Simulation summary

According to r2SCAN, Cl on O's site next to Mg on Zr's site in monoclinic ZrO2 (space group P21/c) (charge +3, on the O site with 3 Zr at 2.05 to 2.16 Å, atom: Cl with 2 O at 1.64 to 1.65 Å, 1 Mg at 2.44 Å and 4 Zr at 2.82 to 3.16 Å, part of the defect) has a QTAIM atomic charge of Cl in the ground state of 0.84 e.